At the LDA level, triclinic Ir$_{2}$RhS$_{8}$ [P$\bar{1}$] (remark: doubtful: it includes the strain energy of another functional's geometry) shows an energy relative to the composition-weighted average of Ir$_{3}$S$_{8}$ and Rh$_{3}$S$_{8}$ in their R$\bar{3}$ forms of 0.322 meV/atom.